We ran DFT-r2SCAN on BaCa2Ag3O6 (C2/m) and found that its formation energy is -1.61 eV per atom.

We ran DFT (LDA) on HgZn2SSe2 (Cm) (remark: doubtful: it includes the strain energy of another functional's geometry) and found that its formation energy is -0.55 eV per atom.

When Y2Fe3Si (P6_3/mmc) is calculated with PET-OMat-S (machine-learned potential), the formation energy is -0.29 eV per atom.

When Sb6STe8 (Cm) is calculated with MS0 (remark: doubtful: it includes the strain energy of another functional's geometry), the formation energy is -0.10 eV per atom.

When TiMnRhGe (F-43m) is calculated with BEEF-vdW (remark: doubtful: it includes the strain energy of another functional's geometry), the formation energy is -0.54 eV per atom.

We ran BEEF-vdW on Ti5Si2N3 (Immm) and found that its formation energy is -1.05 eV per atom.

When La2Cu2AsP (C2/m) is calculated with BEEF-vdW (remark: doubtful: it includes the strain energy of another functional's geometry), the formation energy is -0.95 eV per atom.

When Y2NiZn (Fm-3m) is calculated with TPSS, the formation energy is -0.32 eV per atom.